Calculated properties

gaseous SiH2F, name: fluorosilyl radical / ωB97M-V without VV10//ωB97X-D3(BJ) / dipole moment μ 1.23 D
gaseous Zn(C9H16NO)2 (C9H16NO has SMILES CCCCN=C(C)C=C(C)[O-]), from the crystal with space group P-1, 2 formula units per primitive cell / rev-vdW-DF2 / μ 3.02 D / harmonic wavenumber of the lowest-frequency vibrational mode 19 cm⁻¹ / mean Zn–O bond distance 1.960 Å / mean Zn–N bond distance 1.989 Å
gaseous [Al(SMe)3]2 / PBE0-D3(BJ) / μ 0.01 D / HOMO level -6.77 eV / computed frontier orbital energy gap 5.69 eV / zero-point vibrational energy (ZPVE) 628.5 kJ mol⁻¹ / standard molar entropy at 298 K 706 J/(mol K) / harmonic wavenumber of the strongest infrared band 455 cm⁻¹
gaseous SbH2(SiMe3), name: dihydrido(trimethylsilyl)antimony / ωB97M-V without VV10//ωB97X-D3(BJ) / dipole moment μ 1.54 D
isolated system of one neutral vanadium atom and one neutral selenium atom, lowest electronic state found, positive if the Se end is positive / scalar-relativistic r2SCAN / dipole moment at a separation of 0.6 Å 0.04 D / dipole moment at a separation of 0.7 Å 0.79 D / dipole moment at a separation of 0.8 Å 1.43 D / dipole moment at a separation of 0.9 Å 1.28 D / dipole moment at a separation of 1 Å 0.05 D / dipole moment at a separation of 1.1 Å -0.38 D
gaseous SnH2(OMe), name: dihydrido(methoxo)tin / ωB97M-V without VV10//ωB97X-D3(BJ) / dipole moment μ 1.42 D
gaseous SeCl, name: selenium monochloride / ωB97M-V without VV10//ωB97X-D3(BJ) / dipole moment μ 0.78 D
gaseous MoO2, name: molybdenum dioxide / ωB97M-V without VV10//ωB97X-D3(BJ) / dipole moment μ 4.80 D
gaseous Ti(MeCp)(OtBu)3 / PBE0-D3(BJ) / μ 1.29 D / HOMO level -6.37 eV / computed frontier orbital energy gap 5.71 eV / zero-point vibrational energy (ZPVE) 1285.3 kJ mol⁻¹ / standard molar entropy at 298 K 744 J/(mol K) / harmonic wavenumber of the strongest infrared band 1216 cm⁻¹
isolated system of one neutral silicon atom and one neutral bismuth atom, lowest electronic state found, positive if the Bi end is positive / scalar-relativistic r2SCAN / dipole moment at a separation of 0.6 Å 1.46 D / dipole moment at a separation of 0.7 Å -0.13 D / dipole moment at a separation of 0.8 Å 2.01 D / dipole moment at a separation of 0.9 Å 2.02 D / dipole moment at a separation of 1 Å 1.56 D / dipole moment at a separation of 1.1 Å 1.13 D
gaseous Ti(SiH3)CpCl2 / ωB97X-D3(BJ) / μ 4.17 D
gaseous RhH(CH3O)Cl(CO) / ωB97X-D3(BJ) / μ 2.70 D
gaseous In(SiHCl2)(CH3)2 / ωB97X-D3(BJ) / μ 2.93 D
gaseous SCl2 / PBE0-D3(BJ) / μ 0.33 D / HOMO level -7.15 eV / computed frontier orbital energy gap 4.76 eV / zero-point vibrational energy (ZPVE) 7.7 kJ mol⁻¹ / standard molar entropy at 298 K 281 J/(mol K) / harmonic wavenumber of the strongest infrared band 536 cm⁻¹
gaseous MoBr(CO)4, name: bromotetracarbonylmolybdenum / ωB97M-V without VV10//ωB97X-D3(BJ) / dipole moment μ 2.06 D
gaseous GaC3H11OSi, the monomer of Ga2(OSiMe3)2H4, from the crystal with space group C2/c, 2 formula units per primitive cell, hypothetical packing copied from the Al analogue / rev-vdW-DF2 / μ 0.85 D
gaseous triplet Cu(SiH2Cl)ClI / ωB97X-D3(BJ) (remark: a species has a lower, rearranged form; a species is a high-lying triplet, not what would really form) / μ 4.14 D
gaseous W(CO)4(NH3), name: amminetetracarbonyltungsten / ωB97M-V without VV10//ωB97X-D3(BJ) / dipole moment μ 8.67 D
gaseous TeH(SH) / PBE0-D3(BJ) / μ 0.99 D / HOMO level -6.70 eV / computed frontier orbital energy gap 4.86 eV / zero-point vibrational energy (ZPVE) 41.8 kJ mol⁻¹ / standard molar entropy at 298 K 286 J/(mol K) / harmonic wavenumber of the strongest infrared band 2114 cm⁻¹
gaseous ZrCpBr3 / PBE0-D3(BJ) / μ 4.12 D / HOMO level -7.75 eV / computed frontier orbital energy gap 5.49 eV / zero-point vibrational energy (ZPVE) 229.7 kJ mol⁻¹ / standard molar entropy at 298 K 439 J/(mol K) / harmonic wavenumber of the strongest infrared band 840 cm⁻¹
isolated system of one neutral barium atom and one neutral osmium atom, lowest electronic state found, positive if the Os end is positive / scalar-relativistic r2SCAN / dipole moment at a separation of 1.5 Å -0.84 D / dipole moment at a separation of 1.6 Å -1.22 D / dipole moment at a separation of 1.8 Å -2.34 D / dipole moment at a separation of 2 Å -6.08 D / dipole moment at a separation of 2.2 Å -6.83 D
gaseous IrH2F2, name: difluorodihydridoiridium / ωB97M-V without VV10//ωB97X-D3(BJ) / dipole moment μ 0.44 D
gaseous TaF3(OH), name: trifluoro(hydroxo)tantalum / ωB97M-V without VV10//ωB97X-D3(BJ) / dipole moment μ 2.87 D
gaseous GaMe(vinyl), name: methyl(vinyl)gallium / ωB97M-V without VV10//ωB97X-D3(BJ) / dipole moment μ 0.51 D
gaseous GeO2, name: germanium dioxide / ωB97M-V without VV10//ωB97X-D3(BJ) / dipole moment μ 0.01 D
gaseous Co(acac)3, from the crystal with space group P21/c, 4 formula units per primitive cell / rev-vdW-DF2 / μ 0.01 D / harmonic wavenumber of the lowest-frequency vibrational mode 28 cm⁻¹ / mean Co–O bond distance 1.885 Å
gaseous Hf(NMe2)4(CO) / PBE0-D3(BJ) / μ 0.49 D / HOMO level -5.57 eV / computed frontier orbital energy gap 4.57 eV / zero-point vibrational energy (ZPVE) 871.3 kJ mol⁻¹ / standard molar entropy at 298 K 677 J/(mol K) / harmonic wavenumber of the strongest infrared band 2961 cm⁻¹
isolated system of one neutral iron atom and one neutral thallium atom, lowest electronic state found, positive if the Tl end is positive / scalar-relativistic r2SCAN / dipole moment at a separation of 0.8 Å 2.80 D / dipole moment at a separation of 0.9 Å 3.19 D / dipole moment at a separation of 1 Å 0.00 D / dipole moment at a separation of 1.1 Å 0.25 D / dipole moment at a separation of 1.2 Å -0.29 D / dipole moment at a separation of 1.3 Å -1.81 D
gaseous Se(SiH3)Cl, name: chloro(silyl)selenium / ωB97M-V without VV10//ωB97X-D3(BJ) / dipole moment μ 1.75 D
gaseous Mo(SiMe3)F5 / PBE0-D3(BJ) / μ 4.31 D / HOMO level -7.70 eV / computed frontier orbital energy gap 3.82 eV / zero-point vibrational energy (ZPVE) 324.6 kJ mol⁻¹ / standard molar entropy at 298 K 509 J/(mol K) / harmonic wavenumber of the strongest infrared band 711 cm⁻¹
an isolated pair of neutral O and Hf atoms, lowest electronic state found, positive if the Hf end is positive / scalar-relativistic r2SCAN / dipole moment at a separation of 0.5 Å -0.52 D / dipole moment at a separation of 0.6 Å 0.22 D / dipole moment at a separation of 0.7 Å 0.56 D / dipole moment at a separation of 0.8 Å 0.66 D / dipole moment at a separation of 0.9 Å -3.69 D / dipole moment at a separation of 1 Å -2.87 D
gaseous Nb(acac)(OMe)4, from the crystal with space group Pbca, 8 formula units per primitive cell, hypothetical packing copied from the Ta analogue / rev-vdW-DF2 / μ 4.50 D / mean Nb–O bond distance 1.995 Å